LDA on r2SCAN+rVV10 geometries run on a free-standing (001) film of 2 cation layers cut from monoclinic (P21/c) HfO2, with 2 × (O replaced by 2 F) on each face per 26 Å² cell (remark: not checked against measurements) finished: γ_surf (mean of both faces, relative to the crystal and free HF and H2O at 0 K) = -1.02 J/m^2, ΔE vs. bulk m-phase (P21/c) and free HF and H2O at 0 K = -843.4 meV per cation, total-energy change per oxygen atom of the bare film replaced by 2 F, with uptake of HF and release of H2O (exothermic if negative) = -2.627 eV, absolute difference in E_vac between the top and bottom surfaces = 0.00 eV
PBEsol on r2SCAN+rVV10 geometries run on free-standing (010) slab of polar orthorhombic (Pca21) ZrO2 with 5 cation layers, polar axis c, bare (remark: not checked against measurements; it may have no barrier to the lower form; only metastable) finished: γ_surf (mean of both faces) = 1.88 J/m^2, ΔE_tot w.r.t. the bulk P21/c phase = 681.1 meV per cation, absolute difference in E_vac between the top and bottom surfaces = 0.05 eV
r2SCAN on r2SCAN+rVV10 geometries run on a free-standing (100) film of 4 cation layers cut from antipolar orthorhombic (Pbca) Hf0.5Zr0.5O2, indexed on a 10.0 × 5.2 × 5.1 Å cell, Hf and Zr in alternate planes, bare (remark: not checked against measurements) finished: γ_surf (mean of both faces) = 1.98 J/m^2, ΔE_tot w.r.t. the bulk P21/c phase = 859.8 meV per cation, ΔE_bulk of the parent phase relative to the m-phase (P21/c) = 40.9 meV per cation, absolute difference in E_vac between the top and bottom surfaces = 0.00 eV